hydroxylated (0001) surface of α-quartz SiO2 with 9.7 geminal Si-OH groups per nm², etch step (*O)SiCl3 + HCl(g) → *OH + SiCl4(g) (HCl breaking the last Si-O back bond; once the site has reacted with 1 HCl), supercell cross-section 1.44 nm² by HSE06-D3(BJ)//r²SCAN+rVV10 with a ωB97M-V cluster correction (remark: not checked against measurements) → adsorption energy before reaction (negative if bound) -0.34 eV, reaction energy (from the separated reactants to the separated products) 0.11 eV, reaction energy (from the separated reactants to the adsorbed products, before desorption) -0.45 eV, desorption energy of the gaseous product 0.56 eV